Simulation summary

At the PBEsol with a finer k-mesh on r2SCAN+rVV10 geometries level, a ferroelectric Pca2_1 ZrO2(111) film sandwiched between Ru(0001) electrodes under short-circuit conditions (6 cation planes thick, hcp Ru strained to fit the film, abrupt single-domain model, polarization counted from cubic fluorite, with 1/2 O added and 1/2 H added for each outermost cation at its top interface, polarized toward the top interface) (remark: not checked against measurements; includes any change in the interface's reconstruction) shows a ΔE (stoichiometric to hydroxylated interface, O2 and H2 references, 0 K, uncorrected) of -3.30 eV per OH added.